Simulation summary

[DFT (r2SCAN)] cubic AgNi4Sn (space group No. 216): ν (Hill average) = 0.382, polycrystalline longitudinal elastic wave velocity vl = 4.739 km s⁻¹, isotropic aggregate VS = 2.070 km s⁻¹, Debye temperature from elastic constants = 295.2 K
[DFT (PBEsol)] cubic gallium tantalate (space group No. 216): ν (Hill average) = 0.410, polycrystalline longitudinal elastic wave velocity vl = 5.833 km s⁻¹, isotropic aggregate VS = 2.273 km s⁻¹, Debye temperature from elastic constants = 262.2 K
[DFT (PBEsol)] RhAl3 (space group Pm-3n): ν (Hill average) = 0.234, polycrystalline longitudinal elastic wave velocity vl = 7.157 km s⁻¹, isotropic aggregate VS = 4.218 km s⁻¹, Debye temperature from elastic constants = 571.5 K
[hybrid DFT (HSE06)] cubic MgHfCoGa (space group No. 216): ν (Hill average) = 0.328, polycrystalline longitudinal elastic wave velocity vl = 4.590 km s⁻¹, isotropic aggregate VS = 2.321 km s⁻¹, Debye temperature from elastic constants = 309.4 K